Calculated properties

ordered Mg₀.₅Zn₀.₅F₂ (P2₁/c, monoclinic) by HSE06 => calculated bandgap 7.24 eV
Tl₆O₂Se (P31m, trigonal) by HSE06 => calculated bandgap 0.90 eV
La₄BiO₄(SO₄)(OH)S₂ (P2₁/c, monoclinic) by HSE06 => calculated bandgap 1.39 eV
TlBaI₃ (Cmcm, orthorhombic) by DD-r2SCANH with spin-orbit coupling => calculated bandgap 4.58 eV